Calculated properties

compound; system; method; remark; result
initially bare Al(100), after adsorbing 0.8 Cl per nm²; reaction HCl(g) → Cl(surface) + 1/2 H2(g), 1.27 nm² cell; r²SCAN+rVV10; this method missed its lab check; mean energy of reaction for building up this coverage from zero -1.25 eV
bare buckled-dimer Si(100), p(2×2) cell, following HF adsorption to 6.8 × 10¹⁴ molecules cm⁻²; reaction HF(g) → HF(surface, split or whole), 1.18 nm² cell; RPBE//r²SCAN+rVV10; "r2SCAN+rVV10 missed its lab check on metals; a rebuilt layer, which a real surface needn't reach"; "mean energy of reaction for building up this coverage from zero -1.90 eV; mean reaction energy between 5.1 nm⁻² and this coverage -1.38 eV"
bare NiAl(110) following fluorine adsorption, 17.3 × 10¹⁴ cm⁻² F added; reaction 1/2 F2(g) → F(surface), 0.92 nm² cell; rev-vdW-DF2//r²SCAN+rVV10; "r2SCAN+rVV10 missed its lab check; a rebuilt layer, which a real surface needn't reach"; "mean energy of reaction for building up this coverage from zero -4.24 eV; mean reaction energy between 13.0 nm⁻² and this coverage -4.16 eV"
fluorinated β-Ga2O3(010) (rearranged, terminal + bridging F) with 1.5 HF/nm² adsorbed; reaction HF(g) → HF(surface, split or whole), 1.37 nm² cell; r²SCAN+rVV10; "not checked against measurements; a rebuilt layer, which a real surface needn't reach"; "mean energy of reaction for building up this coverage from zero -1.08 eV; mean reaction energy between 0.7 nm⁻² and this coverage -1.08 eV"
initially bare Mo(100), after adsorbing 15.2 N per nm²; reaction NH3(g) → N(surface) + 3/2 H2(g), 0.79 nm² cell; rev-vdW-DF2//r²SCAN+rVV10; "r2SCAN+rVV10 missed its lab check; a rebuilt layer, which a real surface needn't reach; r2SCAN+rVV10's magnetism here may be an artefact"; mean energy of reaction for building up this coverage from zero -0.66 eV
AlN(0001) surface with 3/4 ML NH2 and 1/4 ML NH3 atop Al, after substitution of Br for 1.0 NH2 per nm²; reaction NH2(surface) + HBr(g) → Br(surface) + NH3(g), 1.00 nm² cell; RPBE//r²SCAN+rVV10; "not checked against measurements; the polar slab has an unscreened field"; mean energy of reaction for building up this coverage from zero -0.78 eV
initially bare Si0.5Ge0.5(100), with buckled dimers (p(2×2)), after adsorbing 6.5 Br per nm²; reaction 1/2 Br2(g) → Br(surface), 1.23 nm² cell; RPBE//r²SCAN+rVV10; "r2SCAN+rVV10 missed its lab check on metals; one random arrangement of the alloy"; "mean energy of reaction for building up this coverage from zero -1.63 eV; mean reaction energy between 4.9 nm⁻² and this coverage -1.47 eV"
a-HfO2 surface after ligand exchange of 5.0 OH/nm² by F, starting from 6.7 OH/nm²; reaction OH(surface) + 1/2 F2(g) → F(surface) + 1/2 O2(g) + 1/2 H2(g), 1.20 nm² cell; r²SCAN+rVV10; "not checked against measurements; a rebuilt layer, which a real surface needn't reach; one patch of a glass that a learned potential made"; mean energy of reaction for building up this coverage from zero -0.79 eV
rearranged form of bare β-Si3N4(0001), after replacing 2 N by 3 O at 2.0 places per nm²; reaction 2 N(surface) + 3 H2O(g) → 3 O(surface) + 2 NH3(g), 1.50 nm² cell; RPBE//r²SCAN+rVV10; "not checked against measurements; a rebuilt layer, which a real surface needn't reach; its edge-sharing tetrahedra may be unusually reactive"; "mean energy of reaction for building up this coverage from zero -5.04 eV; mean reaction energy between 1.3 nm⁻² and this coverage -6.30 eV"
bixbyite-type In2O3(111) with 10.1 HCl per nm² adsorbed on the clean surface; reaction HCl(g) → HCl(surface, split or whole), 1.78 nm² cell; rev-vdW-DF2//r²SCAN+rVV10; "not checked against measurements; a rebuilt layer, which a real surface needn't reach"; "mean energy of reaction for building up this coverage from zero -1.20 eV; mean reaction energy between 6.8 nm⁻² and this coverage -0.75 eV"
bare RuAl(110) following iodine adsorption, 8.0 × 10¹⁴ cm⁻² I added; reaction 1/2 I2(g) → I(surface), 1.00 nm² cell; rev-vdW-DF2//r²SCAN+rVV10; "r2SCAN+rVV10 missed its lab check; r2SCAN+rVV10's magnetism here may be an artefact"; "mean energy of reaction for building up this coverage from zero -1.66 eV; mean reaction energy between 4.0 nm⁻² and this coverage -1.16 eV"
initially bare m-ZrO2(-111) after substitution of 3.0 O/nm² by 2 Br per O removed; reaction O(surface) + Br2(g) → 2 Br(surface) + 1/2 O2(g), 1.33 nm² cell; r²SCAN+rVV10; not checked against measurements; mean energy of reaction for building up this coverage from zero -0.48 eV
initially clean Ge(100)-p(2×2) with buckled dimers after adsorption of 9.4 O atoms per nm²; reaction H2O(g) → O(surface) + H2(g), 1.28 nm² cell; r²SCAN+rVV10; "this method missed its lab check on metals; a rebuilt layer, which a real surface needn't reach"; mean energy of reaction for building up this coverage from zero -0.33 eV
rearranged form of α-cristobalite SiO2(101) with NH2, after replacing 0.6 NH2 per nm² by Cl; reaction NH2(surface) + 1/2 Cl2(g) → Cl(surface) + 1/2 N2(g) + H2(g), 1.63 nm² cell; rev-vdW-DF2//r²SCAN+rVV10; "not checked against measurements; the surface is metastable, as it has a lower form"; mean energy of reaction for building up this coverage from zero -0.25 eV
initially clean Ru(10-10) after adsorption of 1.1 O atoms per nm²; reaction H2O(g) → O(surface) + H2(g), 0.92 nm² cell; r²SCAN+rVV10; "this method missed its lab check; its electronic state is in doubt; r2SCAN+rVV10's magnetism here may be an artefact"; mean energy of reaction for building up this coverage from zero -0.39 eV
initially bare W(110), after adsorbing 4.7 Cl per nm²; reaction HCl(g) → Cl(surface) + 1/2 H2(g), 0.85 nm² cell; rev-vdW-DF2//r²SCAN+rVV10; r2SCAN+rVV10 missed its lab check; mean energy of reaction for building up this coverage from zero -1.96 eV
initially clean Ir(111) after adsorption of 3.9 F atoms per nm²; reaction 1/2 F2(g) → F(surface), 0.76 nm² cell; RPBE//r²SCAN+rVV10; r2SCAN+rVV10 missed its lab check; "mean energy of reaction for building up this coverage from zero -2.14 eV; mean reaction energy between 1.3 nm⁻² and this coverage -2.12 eV"
initially bare TiN(100), after adsorbing 16.8 Br per nm²; reaction HBr(g) → Br(surface) + 1/2 H2(g), 0.71 nm² cell; rev-vdW-DF2//r²SCAN+rVV10; "not checked against measurements; a rebuilt layer, which a real surface needn't reach; the slab may be too thin"; mean energy of reaction for building up this coverage from zero -0.51 eV
initially bare Cu(111), after adsorbing 1.5 Cl per nm²; reaction HCl(g) → Cl(surface) + 1/2 H2(g), 0.66 nm² cell; r²SCAN+rVV10; this method missed its lab check; mean energy of reaction for building up this coverage from zero -1.34 eV
initially bare (110)-oriented rutile TiO2 after a surface uptake of 1.7 × 10¹⁴ HF/cm²; reaction HF(g) → HF(surface, split or whole), 1.15 nm² cell; rev-vdW-DF2//r²SCAN+rVV10; "not checked against measurements; a rebuilt layer, which a real surface needn't reach; sensitive to the slab's thickness"; "mean energy of reaction for building up this coverage from zero -1.48 eV; mean reaction energy between 0.9 nm⁻² and this coverage -1.46 eV"
hydroxylated (0001) surface of α-Al2O3 (15.3 bridging OH per nm²) after OH-to-Cl exchange of 15.3 per nm²; reaction OH(surface) + HCl(g) → Cl(surface) + H2O(g), 1.37 nm² cell; RPBE//r²SCAN+rVV10; "not checked against measurements; a rebuilt layer, which a real surface needn't reach"; "mean energy of reaction for building up this coverage from zero 0.28 eV; mean reaction energy between 10.2 nm⁻² and this coverage 0.74 eV"
1L-MoS2 after S → O exchange of 2.9 S per nm²; reaction S(surface) + 1/2 O2(g) → O(surface) + 1/2 S2(g), 1.40 nm² cell; HSE06//r²SCAN+rVV10; not checked against measurements; mean energy of reaction for building up this coverage from zero -0.23 eV
GaN(0001), with NH2 on three in four of the top Ga atoms and NH3 on the rest, after replacing 8.6 NH2 per nm² by F; reaction NH2(surface) + 1/2 F2(g) → F(surface) + 1/2 N2(g) + H2(g), 1.05 nm² cell; rev-vdW-DF2//r²SCAN+rVV10; "not checked against measurements; the polar slab has an unscreened field"; mean energy of reaction for building up this coverage from zero -2.66 eV
bare InP(110) following chlorine adsorption, 1.4 × 10¹⁴ cm⁻² Cl added; reaction Cl(g) → Cl(surface), 1.47 nm² cell; HSE06//r²SCAN+rVV10; r2SCAN+rVV10 missed its lab check on metals; mean energy of reaction for building up this coverage from zero -2.79 eV